Simulation summary

## K2HgSn (space group Cmcm)
DFT-r2SCAN results
energy of formation: -0.3 eV/atom

## Mg2Pd2Zn3 (space group #12)
DFT-r2SCAN results
energy of formation: -0.4 eV/atom

## La2OsO5 (space group #87)
DFT-r2SCAN results
energy of formation: -2.8 eV/atom

## K3Bi2TiTe6 (space group #12)
r²SCAN+rVV10 results
energy of formation: -0.8 eV/atom